DFT results

interstitial molecular O2 in amorphous In-Ga-Zn-O with In:Ga:Zn of 2:1:1 by r2SCAN (remark: a learned potential made the glass; not checked against measurements; only 4 of 8 sites gave a value; it may sooner change its charge at most sites; a lower hop is often missed; one hop doesn't show how mobile it is; the sites that gave a value needn't be typical) → σ of the lowest single-hop migration energy Em of O2 over void-adjacent sites (q = 0) 0.95 eV